Compound  Symmetry  Functional  Reflectance (450 nm) [%]  Reflectance (550 nm) [%]  Reflectance (633 nm) [%]  Reflectance (650 nm) [%]
CaYZn10  Pmmm  r2SCAN meta-GGA  60  57  57  56
ScTaPt4  C2/m  r2SCAN meta-GGA  49  49  47  47